First-principles data

Task: estimate the r²SCAN+rVV10 result for the band of the antisymmetric C-H stretch of CH3 bonded to Si (6 modes per cell) at the reacting site after the step O-H* + SiMe3Cl → O-SiMe3* + HCl on amorphous SiO2 surface carrying 4.1 × 10¹⁴ OH/cm² (cell area 1.5 nm²) (remark: such values missed their lab check in r2SCAN+rVV10; one small patch, and a learned potential made the glass; the product may have lower forms).
Answer: harmonic wavenumber of the band's lowest mode 3078 cm-1 and harmonic wavenumber of the band's highest mode 3105 cm-1

Q: What does r²SCAN+rVV10 give for the band of the antisymmetric C-H stretch of CH3 bonded to Si (18 modes per cell) on CH3-functionalized Si(111) surface with one group bonded to each top-layer Si (cell area 1.2 nm²)?
A: The harmonic wavenumber of the band's lowest mode is 3108 cm-1 and the harmonic wavenumber of the band's highest mode is 3113 cm-1.